First-principles data

C13H12AgN3O3 (P-1)
functional: r²SCAN+rVV10
field gradient Vzz (Ag): -10.9 ×10²¹ V/m²
field gradient's asymmetry (Ag): 0.95

Cu5Zn (C2/m)
functional: r²SCAN
field gradient Vzz (Zn): 1.23 ×10²¹ V/m²
field gradient's asymmetry (Zn): 0.09
quadrupole coupling size (Zn): 3.63 MHz
highest NQR line (Zn): 1.09 MHz

Cs4Pr6C2I13 (I41/amd)
functional: r²SCAN+rVV10
field gradient Vzz (Cs): 3.04 ×10²¹ V/m²
field gradient's asymmetry (Cs): 0.90
quadrupole coupling size (Cs): 0.252 MHz
highest NQR line (Cs): 0.049 MHz
field gradient Vzz (C): -2.81 ×10²¹ V/m²
field gradient's asymmetry (C): 0.03

titanium rhenium boride Ti2ReB2 (P4/mbm)
functional: r²SCAN
field gradient Vzz (Ti): -1.56 ×10²¹ V/m²
field gradient's asymmetry (Ti): 0.71
quadrupole coupling size (Ti): 9.32 MHz
highest NQR line (Ti): 1.89 MHz
field gradient Vzz (Re): 18.5 ×10²¹ V/m²
field gradient's asymmetry (Re): 0.00

KIrH2Cl8 (P-1)
functional: r²SCAN+rVV10
field gradient Vzz (K): -0.66 ×10²¹ V/m²
field gradient's asymmetry (K): 0.42
quadrupole coupling size (K): 0.960 MHz
highest NQR line (K): 0.494 MHz
field gradient Vzz (H): 2.05 ×10²¹ V/m²
field gradient's asymmetry (H): 0.01

Ti2FeNiRh2Al2 (P-4m2)
functional: r²SCAN
field gradient Vzz (Ni): 0.06 ×10²¹ V/m²
field gradient's asymmetry (Ni): 0.00
quadrupole coupling size (Ni): 0.218 MHz
highest NQR line (Ni): 0.109 MHz
field gradient Vzz (Al): -0.30 ×10²¹ V/m²
field gradient's asymmetry (Al): 0.84

La-Y-Ag compound La2YAg6 (P6/mmm)
functional: r²SCAN
field gradient Vzz (Ag): 10.7 ×10²¹ V/m²
field gradient's asymmetry (Ag): 0.39

Sr2GeS4 (P21/m)
functional: r²SCAN+rVV10
field gradient Vzz (Ge): 1.23 ×10²¹ V/m²
field gradient's asymmetry (Ge): 0.21
quadrupole coupling size (Ge): 5.82 MHz
highest NQR line (Ge): 0.967 MHz

Fe-Ni compound Fe3Ni (P4/mmm)
functional: r²SCAN
field gradient Vzz (Ni): -1.66 ×10²¹ V/m²
field gradient's asymmetry (Ni): 0.00
quadrupole coupling size (Ni): 6.52 MHz
highest NQR line (Ni): 3.26 MHz

YMnInSe3 (Cmcm)
functional: r²SCAN+rVV10
field gradient Vzz (Y): 3.65 ×10²¹ V/m²
field gradient's asymmetry (Y): 0.28
field gradient Vzz (Mn): -3.59 ×10²¹ V/m²
field gradient's asymmetry (Mn): 0.11
quadrupole coupling size (Mn): 28.7 MHz
highest NQR line (Mn): 8.58 MHz

Ni7PdSi8 (P-1)
functional: r²SCAN
field gradient Vzz (Pd): 3.65 ×10²¹ V/m²
field gradient's asymmetry (Pd): 0.29
quadrupole coupling size (Pd): 58.2 MHz
highest NQR line (Pd): 17.2 MHz

vanadium telluride VTe4 (P4/nbm)
functional: r²SCAN+rVV10
field gradient Vzz (V): -1.52 ×10²¹ V/m²
field gradient's asymmetry (V): 0.00
quadrupole coupling size (V): 1.91 MHz
highest NQR line (V): 0.410 MHz
field gradient Vzz (Te): 48.8 ×10²¹ V/m²
field gradient's asymmetry (Te): 0.90